DFT results

Compound & System & Theory & Remark & Net s spin on the atom (in its PAW sphere) [electrons] \\
\hline
amorphous GaZnO_x (Ga/Zn = 5/1) & H atom (neighbours Ga at 1.68 Å (which has 4 O), Zn at 1.82 Å (4 O); nearest O at 2.50 and 2.60 Å) at an O vacancy holding one H (charge 0; as H on metal; the missing O was bonded to 2 Ga and 1 Zn; nearest metals Ga at 1.9 Å, Ga at 2.0 Å, Zn at 2.3 Å, Ga at 3.2 Å and Ga at 3.3 Å) & DFT (r2SCAN) & a learned potential made the glass; it may ionize in a larger cell; this form is never the stable one in HSE06 & 0.019 \\